DFT results

Mg3Se2Te (Imm2) by GGA-PBEsol => total (electronic + ionic) dielectric constant 7.6
CuCdAlS3 (Cm) by GGA-PBEsol (remark: doubtful) => total (electronic + ionic) dielectric constant 9.8
I2O2Sr2Zn (C2/m) by GGA-PBEsol => total (electronic + ionic) dielectric constant 12.1
TaRuAs (F-43m) by GGA-PBEsol (remark: doubtful) => total (electronic + ionic) dielectric constant 31.0
Sc2In2AlN5 (R3m), at 4 GPa by GGA-PBEsol => total (electronic + ionic) dielectric constant 34.9
Ba5P2Sb2 (Cc) by r²SCAN (remark: doubtful) => total (electronic + ionic) dielectric constant 21.3
Se4Sr5Te (Immm), uniaxial strain ∥ [001]: +2.4% by GGA-PBEsol => total (electronic + ionic) dielectric constant 12.2
Ga2MgS2Te2 (C2) by r²SCAN => total (electronic + ionic) dielectric constant 9.4
Cl6GeNa2Sn (R3) by GGA-PBEsol => total (electronic + ionic) dielectric constant 10.7
sodium silver gold fluoride Na3Ag2AuF6 (C2/m) by r²SCAN => total (electronic + ionic) dielectric constant 5.4
BrCdClO2Sr2 (I4mm) by r²SCAN => total (electronic + ionic) dielectric constant 18.6
K2CaIBr3 (Cm), +1% uniaxial strain along [010] by r²SCAN => total (electronic + ionic) dielectric constant 7.1
AlCNSi (P3m1), -2.4% (0001) biaxial strain by GGA-PBEsol => total (electronic + ionic) dielectric constant 9.7
Br3ClORbV (P1) by r²SCAN (remark: doubtful) => total (electronic + ionic) dielectric constant 6.7
Mg3SSeTe2Zn (Pm) by r²SCAN => total (electronic + ionic) dielectric constant 8.0
barium hafnium nitride BaHfN2 (I-42d) by GGA-PBEsol => total (electronic + ionic) dielectric constant 16.0